[r²SCAN+rVV10] Na3ThI7 (space group Cm): thorium electric field gradient (Vzz) = 4.55 ×10²¹ V/m², EFG asymmetry parameter η at the Th site = 0.11, magnitude of e²qQ/h at the Th site = 342 MHz, highest-frequency Th NQR line = 102 MHz
[r2SCAN meta-GGA] Ca2AuGa (space group P2_1/m): ΔHf = -0.65 eV atom⁻¹
[HSE06 hybrid DFT] Ba2GaBiP (space group P2_1/m): theoretical band gap with SOC = 0.00 eV
[HSE06 hybrid DFT] Cs3InBi2 (space group Ibam): theoretical energy band gap = 0.73 eV
[r2SCAN meta-GGA] MoCr2MnAl2 (space group P4mm): n(Al 3p) per atom summed over filled states = 2.3, mean energy of the filled aluminum 3p states measured from the Fermi level = -3.55 eV
[r2SCAN meta-GGA] Au2Zn3Ga (space group Pmc2_1): bulk resistivity times mean free path along the axis where the product is largest = 17.0 ×10⁻¹⁶ Ω m²
[r2SCAN meta-GGA] Sc2HfCo2 (space group C2/c): shortest Co–Co distance = 2.21 Å, nearest-neighbour Hf–Co distance = 2.50 Å, nearest-neighbour Sc–Co distance = 2.80 Å
[r2SCAN meta-GGA] Pd14AgZn (space group Amm2): shortest Pd–Pd distance = 2.73 Å, nearest-neighbour Pd–Zn distance = 2.73 Å, nearest-neighbour Pd–Ag distance = 2.75 Å